{"formula": "Sr10CuFe4O20", "sg": "I4/m", "xc": "r2SCAN+U", "net moment [μB/atom]": 0.37}
{"formula": "monoclinic Mn2O(PO4)", "sg": "C2/c", "xc": "HSE06", "sizes of the largest moments within atomic spheres (Mn) [μB]": 4.16}